DFT results

## yttrium molybdenum sulfide (Y<sub>3</sub>MoS<sub>6</sub>) [R-3]
r2SCAN results
remark: not the ground state; doubtful: it includes the strain energy of another functional's geometry
E<sub>f</sub>: -1.81 eV atom⁻¹

## Bi2S3 [R-3m]
PBEsol results
E<sub>f</sub>: 0.17 eV atom⁻¹
experimental value: Bi2S3 (Pnma): formation enthalpy -143 kJ/mol (298 K)

## CdMg<sub>2</sub>PbSeTe<sub>3</sub> [Pm]
rSCAN results
remark: doubtful: it includes the strain energy of another functional's geometry
E<sub>f</sub>: -0.78 eV atom⁻¹

## BiF<sub>6</sub>NS<sub>2</sub> [Cmmm]
LDA results
remark: doubtful: it relaxed to a cell whose proportions differ from the given one's by over 8%
E<sub>f</sub>: -1.38 eV atom⁻¹

## As<sub>4</sub>B<sub>3</sub>In [Cm]
MS1 results
E<sub>f</sub>: 0.30 eV atom⁻¹

## Ti-Fe-Al compound TiFe<sub>3</sub>Al<sub>2</sub> [P4/mmm]
PBEsol results
E<sub>f</sub>: -0.40 eV atom⁻¹

## GeNS<sub>3</sub> [R-3]
r2SCAN+rVV10 results
E<sub>f</sub>: 0.28 eV atom⁻¹

## yttrium bismuth oxide (YBiO<sub>3</sub>) [P-3m1]
rSCAN results
remark: doubtful: it includes the strain energy of another functional's geometry
E<sub>f</sub>: -2.56 eV atom⁻¹

## Y-Co compound YCo<sub>3</sub> [R-3m]
PBEsol results
E<sub>f</sub>: -0.16 eV atom⁻¹

## C<sub>2</sub>H<sub>9</sub>N<sub>4</sub>O<sub>4</sub>Sb [Cc]
r2SCAN+rVV10 results
E<sub>f</sub>: -0.66 eV atom⁻¹

## Hf-Zr-Ti-Pd compound HfZrTi<sub>2</sub>Pd<sub>2</sub> [I4/mmm], I4/mmm atomic arrangement with 80% mixed pairs
BEEF-vdW results
remark: doubtful: it includes the strain energy of another functional's geometry
E<sub>f</sub>: -0.43 eV atom⁻¹

## gadolinium platinum silicide (GdPtSi) [I4<sub>1</sub>md]
r2SCAN results
E<sub>f</sub>: -1.23 eV atom⁻¹

## IrNiCu3Al5 [P4mm]
HSE06 results
E<sub>f</sub>: -0.51 eV atom⁻¹

## hafnium rhodium carbide (Hf<sub>2</sub>Rh<sub>6</sub>C) [Fm-3m]
PBEsol results
E<sub>f</sub>: -0.76 eV atom⁻¹

## Fe6IrSi [R-3m]
PBEsol results
E<sub>f</sub>: -0.15 eV atom⁻¹

## Cu-Fe compound Cu<sub>5</sub>Fe [Cmmm]
PET-OMat-S (machine-learned potential) results
E<sub>f</sub>: 0.12 eV atom⁻¹

## lead mercury selenide (PbHgSe<sub>2</sub>) [P4/mmm]
HSE06 results
remark: doubtful: it includes the strain energy of another functional's geometry
E<sub>f</sub>: -0.05 eV atom⁻¹

## K2NbCl2Br4 [C2/m]
r2SCAN results
E<sub>f</sub>: -1.68 eV atom⁻¹

## FNaO<sub>2</sub>Se [P2<sub>1</sub>/m]
r2SCAN+D3(BJ) results
remark: doubtful: it includes the strain energy of another functional's geometry
E<sub>f</sub>: -1.58 eV atom⁻¹

## Au4TeSe5 [I4/m]
PBEsol results
E<sub>f</sub>: 0.02 eV atom⁻¹

## Nb-Au compound NbAu<sub>3</sub> [Pmmn]
r2SCAN+SOC results
E<sub>f</sub>: -0.12 eV atom⁻¹

## Ag<sub>2</sub>GeHgS<sub>2</sub>Se<sub>2</sub> [Fmm2]
SevenNet-0 (machine-learned potential) results
E<sub>f</sub>: -0.22 eV atom⁻¹

## In<sub>4</sub>O<sub>8</sub>Si [C2/m]
LDA results
remark: doubtful: it includes the strain energy of another functional's geometry
E<sub>f</sub>: -2.00 eV atom⁻¹

## Mg3ZnO4 [R-3m]
HSE06 results
remark: doubtful: it includes the strain energy of another functional's geometry
E<sub>f</sub>: -2.50 eV atom⁻¹

## NNa<sub>9</sub>Te<sub>3</sub> [Pm-3m]
PBEsol+D3(BJ) results
E<sub>f</sub>: -0.67 eV atom⁻¹

## CrRu2Rh6 [C2/m]
PBEsol results
E<sub>f</sub>: -0.02 eV atom⁻¹

## Cl<sub>5</sub>STl<sub>2</sub>V [I4mm]
LDA results
remark: doubtful: it includes the strain energy of another functional's geometry
E<sub>f</sub>: -1.06 eV atom⁻¹

## Rb2CaMn2Te4 [C2/m]
PET-OMat-S (machine-learned potential) results
E<sub>f</sub>: -0.85 eV atom⁻¹

## Nb2MoIrO8 [Imm2]
LDA results
remark: doubtful: it includes the strain energy of another functional's geometry
E<sub>f</sub>: -2.38 eV atom⁻¹

## C<sub>8</sub>H<sub>18</sub>N<sub>2</sub>Se<sub>4</sub> [C2/m]
r2SCAN+rVV10 results
remark: doubtful: it includes the strain energy of another functional's geometry
E<sub>f</sub>: -0.08 eV atom⁻¹

## BaAg2Ga3 [P6/mmm]
PET-OMAD-S (machine-learned potential) results
E<sub>f</sub>: -0.28 eV atom⁻¹

## Pd-Cu compound Pd<sub>3</sub>Cu<sub>7</sub> [C2/m]
MACE-MPA-0 (machine-learned potential) results
E<sub>f</sub>: -0.11 eV atom⁻¹